1. orthorhombic TaWMo (#42): PET-OMat-S (machine-learned potential) volume 17 Å³/atom
2. monoclinic Ga2S3 (#9), (010) facet, 6.4 Å slab: HSE06@PBE electron affinity 3.7 eV
3. GaSnTe2 (P4/mmm), neutral Sn vacancy, 32-atom cell, from the pure elements: GGA-PBEsol (remark: doubtful) defect formation energy 0.6 eV
4. tetragonal Be12Ti (#139), neutral vacant beryllium site (14-fold site), calculated in a cell of 52 atoms: GGA-PBE density of states within about 0.4 eV of the Fermi level 0.229 states/eV per atom
5. AgAlTe2 (R-3m), neutral Te-on-Ag antisite, 28-atom cell, from the pure elements: RPBE (remark: doubtful: it includes the strain energy of another functional's geometry) defect formation energy 1.3 eV
6. bcc Ta: PET-OMAD-S (machine-learned potential) shear modulus (Hill average) 25.75 GPa, Young's modulus (Hill average) 73.69 GPa, elastic constant C11 205.3 GPa, elastic constant C12 163.4 GPa, elastic constant C44 29.54 GPa; vs observed: shear modulus = 70 GPa, Young's modulus = 180 GPa (bcc), C11 = 260.9 GPa (single crystal, 298 K), C12 = 156 GPa (bcc), C44 = 82.47 GPa (bcc, single crystal, 298 K, adiabatic)
7. orthorhombic TiIrO4 (#65), neutral vacant oxygen site (next to 1 Ir and 2 Ti), 24 atoms per supercell, pure elements as reference: GGA-PBEsol defect formation energy 3.7 eV
8. rhombohedral ScZnAlO4 (#160), (11-20) facet, 6.4 Å slab: MACE-MPA-0 (machine-learned potential) surface energy 1.1 J/m2
9. monoclinic NbWTe4 (#8), 2D sheet, 2 ML: PBE+D3(BJ) mean distance to the nearest neighbour 2.728 Å, height between the outermost atoms 10.54 Å, mean spacing of the layers 6.710 Å
10. tetragonal Cd2SeS (#115): GGA-PBEsol bulk modulus 57 GPa
11. orthorhombic TaMo (#65), (010) facet, 11.7 Å slab: LDA (remark: doubtful: it includes the strain energy of another functional's geometry) surface energy 2.9 J/m2
12. RuCoAl2 (P4/mmm), (110) surface, 6.2 Å film: GGA-PBE (remark: doubtful: it includes the strain energy of another functional's geometry) surface energy 2.2 J/m2
13. Ca3MgF8 (Pm-3m): GGA-PBE theoretical band gap 6.3 eV
14. cubic SnSi3Ge4 (#215), neutral antisite tin on the germanium sublattice, 32 atoms per supercell, pure elements as reference: LDA defect formation energy 0.3 eV
15. Heusler TiCo2Sn (Fm-3m), (110) surface, 8.5 Å film: r²SCAN (remark: doubtful) work function 4.4 eV
16. D019 Ti3Ga, neutral vacant gallium site, calculated in a cell of 24 atoms: r²SCAN net spin moment of the cell 3.035 μB, largest spin moment on one atom 0.536 μB
17. Si4Ge3C (P-43m), neutral C interstitial, 32-atom cell: GGA-PBEsol density of states within about 0.4 eV of the Fermi level 0.213 states/eV per atom
18. tetragonal TiRhCu2Al8 (#89), neutral vacant aluminum site, 24 atoms per supercell, pure elements as reference: GGA-PBE (remark: doubtful: it includes the strain energy of another functional's geometry) defect formation energy -0.3 eV
19. trigonal CdZnS2 (#156), (11-20) facet, 7.9 Å slab: HSE06@PBE theoretical band gap 3.2 eV
20. hexagonal ZrSiC2 (#186), (11-20) facet, 6.6 Å slab: PET-OMat-S (machine-learned potential) (remark: doubtful: the cells may differ in a second way, such as a distortion that only some of them made, so their differences needn't come from the stated change) surface energy 1.0 J/m2
21. trigonal Pb3SeTe2 (#164), (11-20) facet, 9.1 Å slab: GGA-PBE ionization energy 4.8 eV
22. B1 InN: TPSS density of states within about 0.4 eV of the Fermi level 0.016 states/eV per atom
23. monoclinic GeSi4 (#12), (001) facet, H-passivated thin film, t = 8.3 Å: GGA-PBE ionization energy 5.0 eV
24. monoclinic TaNbTe4Se4 (#3): GGA-PBE density of states within about 0.4 eV of the Fermi level 0.307 states/eV per atom
25. rhombohedral Mo3CP2 (#155), oxygen incorporated on the carbon sublattice, substituted fraction x = 1/4: GGA-PBEsol substitution energy -1.2 eV
26. beta-HfNBr, 2D sheet, 1 ML: LDA electron affinity 4.4 eV
27. rhombohedral YInTeSe (#160), (11-20) facet, 8.4 Å slab: LDA theoretical smallest direct gap 1.211 eV
28. thortveitite-type In2Ge2O7 (C2/m): LDA energy of formation -2.0 eV/atom
29. InGaAlP3 (P3m1), Si substituting for Ga, 1 in 4: HSEsol (remark: doubtful) theoretical widest gap near the Fermi level 1.126 eV, net spin moment of the cell 0.500 μB, largest spin moment on one atom 0.020 μB
30. trigonal Si2CGe (#156), (11-20) facet, 3.4 Å slab: PBE+D3(BJ) electron affinity 4.4 eV
31. tetragonal ThGeTe (#139), (100) facet, 6.3 Å slab: GGA-PBEsol (remark: doubtful) density of states within about 0.2 eV of the Fermi level 0.548 states/eV per atom
32. rhombohedral Al4C3 (R-3m), neutral Al vacancy (site 2 of 2), 28-atom cell: GGA-PBEsol mean outward shift of the defect site's first shell of neighbours 0.160 Å, largest shift of a host atom 0.302 Å